Calculated properties

formula	symmetry	case	theory	remark	result
the gas-phase protolysis Si(CH3)3(N(CH3)2) + HBr → SiBr(CH3)2(N(CH3)2) + CH4	-	-	transition-state theory with Eckart tunneling on ωB97M-V//ωB97X-D3(BJ)	this method missed its lab check on rates	log10 of the rate constant in cm³ molecule⁻¹ s⁻¹ (100 °C, high-pressure limit) -29.7; log10 of the rate constant in cm³ molecule⁻¹ s⁻¹ (200 °C, high-pressure limit) -26.4; log10 of the rate constant in cm³ molecule⁻¹ s⁻¹ (300 °C, high-pressure limit) -24.3; log10 of the rate constant in cm³ molecule⁻¹ s⁻¹ (400 °C, high-pressure limit) -22.7
pristine bixbyite-type In2O3(111)	-	F atom (bonded to C; one of 6 alike) of intact adsorbed hexafluoroacetylacetone (enol), coverage 0.56 per nm²	HSE06 ΔSCF on r²SCAN+rVV10 geometries	not checked against measurements	core-level F 1s binding-energy shift (relative to F bonded to C in gaseous Hhfac, a mean over 6 such atoms) -1.67 eV
LiF(100)	-	reaction Li* + PEt3(g) → Li(PEt3)* at a top Li atom (originally bonded to 5 F), 1.18 nm² cell	r²SCAN+rVV10	not checked against measurements	reaction energy of the ligand's uptake -0.56 eV
β-Si3N4(0001) passivated by 6.0 NH2 and 6.0 NH per nm²	-	etch step (*N)2(*NH)Si(NH2) + HBr(g) → (*N)2(*NH)SiBr + NH3(g) (HBr replacing NH2), 1.50 nm² cell	rev-vdW-DF2//r²SCAN+rVV10	not checked against measurements; a proton is already shared or passed in the adsorbed state	adsorption energy before reaction (negative if bound) -1.07 eV
an extra Co atom in amorphous ZrSiO4	-	mean over cells' lowest sites	HSE06 on r²SCAN geometries	not checked against measurements; a learned potential made the glass; this method may prefer other sites; charge or spin leaves the guest in some cells	transition level above valence band (0/-1) 5.02 eV
wurtzite GaN	P63mc	Mn on Ga's site next to Si on Ga's site, charge +1, spin 2, about Cs symmetry, nucleus: Ga with 4 N at 1.93 to 1.95 Å, 3.23 Å from the atom with the most spin, mean of 2 alike	PBEsol on HSE06 geometries	the isotropic part lacks core polarization	isotropic ⁶⁹Ga hyperfine coupling a 18.7 MHz; axial ⁶⁹Ga hyperfine coupling b (A∥ = a + 2b) 1.20 MHz
niobium disilicide (NbSi2)	P6222	vacancy-mediated migration of vanadium, on Nb's site, paired with a vacancy of Nb	PBEsol on r²SCAN geometries	the same calculation in r2SCAN missed its lab check; an upper bound	activation energy of diffusion at a fixed vacancy concentration 4.87 eV
the aqueous cleavage of the Si-H bond of Si-H on the dimer of a nine-atom cage cut from Si(100) and capped with H (a cluster model of silicon) by water (helped by NH3)	-	3 further explicit waters, etchant at 1 mol/L, associative path	ωB97M-V/C-PCM//B3LYP-D4	this method missed its lab check	Gibbs energy of the reactant complex relative to the separated reactants (25 °C) 36.3 kJ/mol; Gibbs energy of the first transition state relative to the separated reactants (Si-O forms and H transfer, 25 °C) 79.2 kJ/mol; Gibbs energy of the intermediate relative to the separated reactants (adduct, 25 °C) 68.3 kJ/mol; Gibbs energy of the second transition state relative to the separated reactants (Si-H breaks and 2 H transfers, 25 °C) 109.5 kJ/mol; Gibbs energy of the product complex relative to the separated reactants (25 °C) -16.8 kJ/mol
β-gallium oxide	-	Fe-on-Ga substitution next to a Zn-on-Ga substitution (FeGa–ZnGa), charge +1, spin 3/2, on the Ga site with 4 O at a mean 1.84 Å and the Ga site with 6 O at a mean 2.00 Å, about C1 symmetry, nucleus: O with 1 Fe at 1.81 Å and 2 Ga at 1.93 to 2.07 Å, 1.81 Å from the atom with the most spin	DFT-HSE06	the ground state is unsure	net p spin on the atom (in its PAW sphere) 0.035 electrons
tungsten carbide (WC)	P-6m2	S_i migration, at rest S takes a site of C and pushes that atom out, at the highest saddle for diffusion in three dimensions, S next to 3 W and 6 C	DFT-r2SCAN	-	Bader charge of S -0.24 e; Bader volume of S 9.5 Å³
fluorine in-diffusion at Rh(100)	-	1.7 F atoms/nm², from its most stable site on the surface to that 2.15 to 4.3 Å deep	rev-vdW-DF2	not checked against measurements; the saddle leads to a state with a displaced host atom	overall barrier (without zero-point energy) 5.43 eV; zero-point correction to the barrier 0.01 eV; rate prefactor (300 °C) 1e+12 s⁻¹
baddeleyite-type hafnium oxide	-	Sn-on-Hf substitution next to a W-on-Hf substitution (SnHf–WHf), charge -2, spin 1, about C1 symmetry, nucleus: Hf with 7 O at 2.06 to 2.26 Å, 3.39 Å from the atom with the most spin	DFT-HSE06	-	net spin on the atom (in its Voronoi cell) 0.004 electrons; net d spin on the atom (in its PAW sphere) 0.003 electrons